Calculated properties

formula	symmetry	case	theory	remark	result
calcium and germanium co-doped zinc blende AlN, 16.7 at.% Ca and 16.7 at.% Ge on the cation sublattice	-	σ = 0, single SQS configuration, Al32Ca8Ge8N48	r2SCAN+rVV10	-	effective coordination number of Al 3.9; mean bond length of Al 1.900 Å; effective coordination number of Ge 3.9; mean bond length of Ge 1.888 Å; effective coordination number of Ca 4.0; mean bond length of Ca 2.243 Å
bixbyite In2O3	Ia-3	N on O's site next to Ti on In's site, charge 0, C1 symmetry	PBEsol at r2SCAN's lattice	the structure may be metastable in r2SCAN	bond length N-Ti (at the defect) 1.862 Å
amorphous form of Ga2O3	-	O atom (bonded to 3 Ga at 1.87 to 1.92 Å), pristine, quenched model 6	r2SCAN with semicore states	such values missed their lab check; a learned potential made the glass	quadrupole coupling C_Q of ¹⁷O 6.14 MHz
Ruddlesden-Popper phase Sr5Ti4O13 with 4 Ba substituted for Sr in a cell of 2 formula units	-	lowest arrangement found, stress-free, space group Fmm2, the ideal Ruddlesden-Popper cell's axes a ≤ b	DFT-PBEsol	the same calculation in r2SCAN+rVV10 missed its lab check; functionals disagree on how polar it is; the cell is polar, so this may be a frozen ferroelectric's response	soft-mode frequency along a 88 cm-1; soft-mode frequency along b 88 cm-1; soft-mode frequency along c 175 cm-1; soft-mode share of the ionic permittivity along a 0.39; soft-mode share of the ionic permittivity along b 0.39; soft-mode share of the ionic permittivity along c 0.13
gaseous P(NMe2)3	-	name: tris(dimethylamino)phosphine	G0W0@ωB97X-D3(BJ)//ωB97X-D3(BJ)	-	binding energy of occupied level 7 (counted from the highest, with levels of like energy grouped) 12.9 eV; binding energy of occupied level 8 (counted from the highest, with levels of like energy grouped) 13.2 eV; binding energy of occupied level 9 (counted from the highest, with levels of like energy grouped) 13.7 eV; binding energy of occupied level 10 (counted from the highest, with levels of like energy grouped) 14.1 eV; binding energy of occupied level 11 (counted from the highest, with levels of like energy grouped) 14.5 eV; binding energy of occupied level 12 (counted from the highest, with levels of like energy grouped) 14.8 eV
InGaZnO4 (IGZO)	P2/m, no. 10	vacancy on the Zn sublattice neighboring W incorporated on the In sublattice, Ga and Zn ordered in rows, charge 0, spin 1/2, on the In site with 6 O at a mean 2.19 Å, about C1 symmetry, nucleus: W with 7 O at 1.87 to 2.60 Å, part of the defect and with the most spin	PBEsol on HSE06 geometries	transition-metal guests' couplings missed their lab check; sensitive to the k-mesh; the orbital term is left out, and may be large; the isotropic part lacks core polarization	axial ¹⁸³W hyperfine coupling b (A∥ = a + 2b) -28.0 MHz
C (carbon)	Fd-3m, no. 227	Mg at a substitutional site neighboring Be at a substitutional site, charge 0, spin 1, about C3v symmetry, nucleus: C with 4 C at 1.49 to 1.55 Å, 1.49 Å from the atom with the most spin, mean of 3 alike	PBEsol on HSE06 geometries	-	isotropic ¹³C hyperfine coupling a -5.79 MHz; axial ¹³C hyperfine coupling b (A∥ = a + 2b) 0.80 MHz; net spin on the atom (in its Voronoi cell) 0.004 electrons
elementary step *NiF2 → *NiF + *F on the Ni/Si-terminated (010) facet of NiSi in the cell setting with b < a < c	-	-	harmonic transition-state theory on r2SCAN+rVV10//rev-vdW-DF2	the same calculation in rev-vdW-DF2 missed its lab check on barriers	log10 of the forward rate constant in s⁻¹ (200 °C) 11.6; log10 of the forward rate constant in s⁻¹ (300 °C) 11.8; log10 of the forward rate constant in s⁻¹ (400 °C) 12.0; log10 of the backward rate constant in s⁻¹ (300 °C, per site at unit coverages) -2.9
the gas-phase protolysis ScCp2Cl + HI → ScCpClI + CpH	-	-	r2SCAN-D4//ωB97X-D3(BJ)	the same calculation in ωB97M-V missed its lab check on transition metals' reaction enthalpies	reaction enthalpy at 298 K 6.8 kJ/mol
ZrSi2 (zirconium disilicide)	Cmcm, no. 63	interstitial N atom	RPBE	not checked against measurements	formation energy relative to that of N's most stable site (extreme Zr-rich limit, where a native defect costs no energy) 0.76 eV; formation energy relative to that of N's most stable site (extreme Si-rich limit, where a native defect costs no energy) 1.27 eV; formation energy relative to that of N's most stable site (chemical potentials midway between their two extremes) 0.02 eV
(0001) face of bare rhenium	-	ordered monolayer of the thiol C4H10S (R-SH → RS* + ½ H2, R = butyl), molecular coverage 4.36 nm⁻², 2 per periodic cell	optB88-vdW on rev-vdW-DF2 geometries	not checked against measurements; noisy by about 0.05 eV	work function of the uncoated surface 5.26 eV
Pca2₁ HfO2 with 6.25% Nd on cation sites, compensated by vacancies on 1.56% of O sites	-	(111)-oriented film at 0% epitaxial strain, biaxial, one Hf30Nd2O63 special quasirandom structure, uniform switching through the t-phase	DFT (LDA)	the same calculation in r2SCAN+rVV10 missed its lab check; the tetragonal structure is distorted; real films switch at far lower fields	intrinsic coercive field from the path's steepest slope (forward) 20.8 MV/cm; intrinsic coercive field from the path's steepest slope (backward) 17.2 MV/cm
rutile tin dioxide	P4_2/mnm, no. 136	Ta incorporated on the Sn sublattice neighboring Al incorporated on the Sn sublattice, minimum-energy configuration at every charge state	hybrid DFT (HSE06)	the supercell may bias an open shell's anisotropy; not checked against measurements	slope of the formation energy with tensile biaxial strain in the (001) plane (charge +1, Fermi level at the valence band top) 91 meV/%; slope of the formation energy with tensile strain under uniaxial stress along [100] (charge +1, Fermi level at the valence band top) 19 meV/%
monoclinic HfO2	P21/c	Nb on Hf's site next to interstitial H, net spin 0 μB at charge 0 and 1 μB at charge -1	HISS	such values missed their lab check	emission width at 0 K (electron capture at charge 0) 0.56 eV
SiH4* → SiH3* + H* step on Si-terminated TaSi2(10-12) at a N(CH3)2 precoverage of 3.9 nm⁻²	-	slab cell with a surface area of 1.53 nm²	optB88-vdW//rev-vdW-DF2	not checked against measurements; the layer rearranges into a higher form than its reference, and a lower one may exist; the surface itself rearranges	reaction energy (each species adsorbed separately) -0.52 eV
α-quartz SiO2(0001) with 9.7 geminal silanols per nm²	-	ordered monolayer of the silanetriol C6H3F5O3Si (O-H* + R-Si(OH)3 → O-Si(OH)2R* + H2O, R = pentafluorophenyl), 3.25 molecules per nm², 2 per cell	rev-vdW-DF2	not checked against measurements; the silanes aren't cross-linked; includes a rearrangement of the surface	reaction energy per molecule (from the uncoated surface and the gas, negative if favourable) -0.57 eV; reaction energy per area (from the uncoated surface and the gas, negative if favourable) -1.8 eV/nm²
bare Si(100), with buckled dimers (p(2×2))	-	N atom (bonded to 2 C and Hf, and to Si of the surface; one of 2 alike) of intact adsorbed Hf(NEtMe)4, coverage 0.42 per nm²	PBEsol ΔSCF on r2SCAN+rVV10 geometries	not checked against measurements	core-level N 1s binding-energy shift (relative to N bonded to 2 C and Hf in gaseous Hf(NEtMe)4) 1.33 eV
Pca2₁ ZrO2 with 6.25% Mg on cation sites, compensated by vacancies on 3.12% of O sites	-	in-plane cell vectors of the polar phase's (001) plane scaled by +2% biaxial strain, own orientation of lowest energy, one special quasi-random Zr30Mg2O62 cell	r2SCAN+rVV10	-	mean Bader charge of Mg 1.77 e; mean Bader charge of Zr 2.68 e; mean Bader charge of O -1.35 e
thermal atomic layer deposition of Ni on Ni(111) using Ni(CO)4, HI and H2, pulsed in that order	-	doses: 10 Pa for 2 s then 100 Pa for 10 s then 100 Pa for 10 s, with 5 s purges	a mean-field microkinetic model on rev-vdW-DF2 (worse than guessing on published processes)	this model missed its lab check; may miss an oxide, with no Hubbard U; the model has no sink for the precursor's carbon, so any that stays limits growth; by-products leave only because the model's crowding weakens their binding; unlimited, CVD-like growth from an endless supply of gas, with solid C favoured	net Ni growth per cycle (200 °C) 2200 atoms/nm²; net Ni growth per cycle (300 °C) 120000 atoms/nm²
Ru on Te's site in free-standing monolayer 2H-MoTe2	-	-	dielectric-dependent range-separated hybrid r2SCAN	-	most stable charge with Fermi level in mid gap 0.00 e; highest stable charge 1 e; lowest stable charge -1 e
V_C near the nitrided SiO2/4H-SiC interface on the polar faces	-	3.8 Å into the 4H-SiC from interface 1, the Si face, (0001), of 4H-SiC against nitrided SiO2, at a site bonded to 4 Si	hybrid DFT (HSE06)	one site in one model	net spin moment (charge state +2) 0.00 μB; shortest distance across the vacancy, Si-Si (charge state +2) 3.23 Å
NH2/H-terminated GaN(10-10) (NH2 on every top Ga, H on every top N) with 4.1 NH2 nm⁻² exchanged for Br	-	reaction NH2(surface) + HBr(g) → Br(surface) + NH3(g), 0.99 nm² slab cell	HSE06//r2SCAN+rVV10	not checked against measurements	mean reaction energy (from zero up to this coverage) -1.04 eV; mean reaction energy (from 2.0 per nm² up to this coverage) -0.91 eV
ordered Hf0.5Zr0.5O2	Pc, no. 7	Sb incorporated on the Hf sublattice, net spin moment: 0 μB for charge -3, 1 μB for charge -4, metastable defect configuration for charge -4	DFT (r2SCAN)	one charge is never the lowest (negative U); the same atoms are lower as another defect; one charge would lose its carrier to a band; from an extrapolated curve; such barriers missed their lab check, and real ones can be far lower	Marcus capture barrier (electron capture at charge -3) 0.47 eV
SiHI2 adsorbed on Ni-terminated δ-Ni2Si(100) (axes b < a < c) precovered with 13.4 Si per nm²	-	1.05 nm² cell	RPBE//rev-vdW-DF2	the same calculation in rev-vdW-DF2 missed its lab check on clean surfaces; the surface itself rearranges	formation energy (against HI(g), SiH4(g) and H2(g)) -1.77 eV